Simulation summary

| Crystal | Symmetry | System | Theory | Remark | Result |
|---|---|---|---|---|---|
| Ti(NMe2)4 adsorbed on bare rutile TiO2(110) | - | coverage 0.87 per nm², reacted: split into TiC6H18N3 (on O and Ti) and C2H6N (on Ti), 1 Ti-N bond opened | HSE06-D3//r2SCAN+rVV10 | not checked against measurements; depends on the slab's thickness; other products may be lower | E_ads for reactive adsorption from the gas phase (negative if exothermic) -3.68 eV |
| reaction Ru(chd)(CO)3* → Ru(chd)(CO)2* + CO* on Al-terminated RuAl(100) precovered with 4.3 C2H5 per nm² | - | 1.61 nm² cell, chd: 1,3-cyclohexadiene | r2SCAN+rVV10//rev-vdW-DF2 | the same calculation in rev-vdW-DF2 missed its lab check on clean surfaces' barriers; the saddle has no imaginary mode on a rigid slab; DFT didn't follow the whole path | barrier height from the adsorbed reactant to the transition state 1.24 eV; Ea,app (from the gas-phase reactant) 0.42 eV; ΔETS relative to the clean surface (gas-phase reference for both) 1.32 eV |
| Si(100)-(2×1):H (one H per dimer atom) | - | reaction Si-H* + InCp → Si-In* + CpH (ligand exchange on a hydrogen-ended surface), 1.18 nm² cell | r2SCAN+rVV10 | - | TS bond length of the new H-C bond 1.43 angstrom; TS bond length of the new In-Si bond 3.00 angstrom; TS bond length of the scissile Si-H bond 1.79 angstrom; In-C distance at the transition state (a bond that the reaction breaks, shortest of 5) 2.76 Å; In-C distance at the transition state (a bond that the reaction breaks, longest of 5) 3.64 Å; lower bound on the imaginary frequency of the transition state 932 1/cm |
| single zirconium adatom at an A-type step, with its square microfacet, on Al(111) | - | - | r2SCAN+rVV10 | the adatom is metastable, as it's lower once it enters or rearranges the surface | step attachment energy at the ascending step edge, relative to the terrace (negative if bound to the step) -1.258 eV |
| germanium monotelluride (GeTe) | R3m, No. 160 | polar rhombohedral structure, in biaxial tension in (0001), equal strains in the plane, free along its normal | RPBE | past the first instability in r2SCAN | mean in-plane true stress σ∥ (biaxial ε = 4%) 2.73 GPa; mean in-plane true stress σ∥ (biaxial ε = 6%) 3.86 GPa; mean in-plane true stress σ∥ (biaxial ε = 8%) 4.83 GPa; mean in-plane true stress σ∥ (biaxial ε = 10%) 5.65 GPa; mean in-plane true stress σ∥ (biaxial ε = 12%) 6.33 GPa; mean in-plane true stress σ∥ (biaxial ε = 14%) 6.88 GPa |
| atomic N adsorbed on GaAs(100)-(2×2), ending in As dimers with one H each | - | coverage 0.78 per nm² | r2SCAN+rVV10 | at best metastable, as a reacted form is lower in r2SCAN+rVV10; a bond of the surface opens | shortest N_ads–Ga_surf bond distance 1.92 angstrom; shortest N_ads–As_surf bond distance 1.82 angstrom |
| monoclinic HfO2 | P21/c | F on O's site next to Y on Hf's site, charge +1, spin 1/2, on the O site with 3 Hf at a mean 2.08 Å, about C1 symmetry, nucleus: O with 3 Hf at 2.04 to 2.16 Å, 2.83 Å from the atom with the most spin | r2SCAN on HSE06 geometries | the sign means little, as η is near 1 | electric quadrupole interaction constant eQV_zz/h of O-17 -1.08 MHz |
| the aqueous cleavage of the Al-N bond of Al(OH)2(H2O)-NHAl(OH)2(H2O) (a cluster model of AlN) by H2SO4 | - | 3 further explicit waters, etchant at 1 mol/L, its parts already together, a path on which the metal first binds the new group | LC-ωPBE-D3(BJ)/SMD//B3LYP-D4 | this method missed its lab check; the change with temperature is unreliable; the metal has fewer neighbors than in many solids, so may react far more easily than its film; the metal may hold too few waters; ωB97M-V's barriers on metals are below measured ones; forms with a further bridge, which can be much lower, were left out | log10 of the pseudo-first-order Eyring rate constant per bond in s⁻¹ at 80 °C and 1 mol/L preassociated etchant 1.8; log10 of the pseudo-first-order Eyring rate constant per bond in s⁻¹ at 160 °C and 1 mol/L preassociated etchant 4.0 |
| Rh–CF3C(O)CC(CF3)O bond cleavage in Rh(CF3C(O)CC(CF3)O)(CO)2*, yielding Rh(CO)2* and CF3C(O)CC(CF3)O*, on Rh(111) | - | - | harmonic transition-state theory on optB88-vdW//rev-vdW-DF2 | the same calculation in rev-vdW-DF2 missed its lab check on barriers; a ligand is bound by another atom than usual; the saddle has no imaginary mode on a rigid slab; the barrier may be far too high, as the path may not begin at the reactant's lowest pose | log10(k_rev/s⁻¹) at 300 °C, per site at unit coverages 10.3 |
| amorphous oxide of Ga and Zn in the atomic ratio 2:1 | - | O atom (bonded to 2 Ga and 1 Zn; 3.56 Å from the defect) at interstitial H (charge -1; as H on metal; nearest metals Ga at 1.6 Å, Ga at 2.7 Å, Zn at 2.8 Å, Zn at 3.0 Å and Ga at 3.0 Å) | HSE06 on r2SCAN geometries | such values missed their lab check; a learned potential made the glass; usually not the lowest form at this charge; includes a lasting rearrangement of the glass | ¹⁷O quadrupole coupling C_Q (eQV_zz/h) 4.73 MHz |
| α-cristobalite SiO2(101) slab bearing 4.9 single silanols (≡Si-OH) per square nanometer of surface | - | gain peak (mostly the O-H stretch of hydrogen-bonded OH bonded to Si; the higher in wavenumber of 2 such) in the infrared difference spectrum (after less before, reacting groups only, field normal to the surface, 20 cm-1 line width) of the step Ge-O-H* + HfCl4 → Ge-O-HfCl3* + HCl (earlier: GeCl4 binds at O-H and loses Cl as HCl, then H2O replaces the grafted group's Cl with OH, releasing HCl (three times)), 1.6 nm² cell | r2SCAN+rVV10 | such values missed their lab check in r2SCAN+rVV10; the product may have lower forms | harm. freq. 3565 1/cm |
| SiCl4 adsorbed on Ni/Si-terminated NiSi(111) precovered with 7.8 Ni per nm² | - | 1.16 nm² cell | optB88-vdW//rev-vdW-DF2 | the same calculation in rev-vdW-DF2 missed its lab check on clean surfaces; it binds differently on the clean surface | change in E_ads with respect to the pristine surface (positive = less strongly bound) -0.41 eV |